First-principles data

## alpha-alumina, C_i center, q = +3, S = 1/2, approximately C1 symmetry
HSE results
remark: a lower, rearranged state exists
net spin on all the Al atoms: 0.03 electrons
net spin on all the C atoms: 0.65 electrons
net spin on all the O atoms: 0.33 electrons